First-principles data

Calculations on Mg2MnNb2O8(100) in C2/c with the study of adsorption in HSE06+D4 (starting from r²SCAN's structures) yield an adsorption energy ΔE_C calculated with HSE06+D4 of 7.00 eV.
Calculations on the (001) surface of BaIr2Zn2 in I4/mmm with the study of adsorption in HSE06+D4 (starting from r²SCAN's structures) yield an adsorption energy ΔE_C calculated with HSE06+D4 of 0.73 eV, an adsorption energy ΔE_O calculated with HSE06+D4 of -0.68 eV and a ΔE_C* − ΔE_O* at the HSE06-D4 level of 1.41 eV.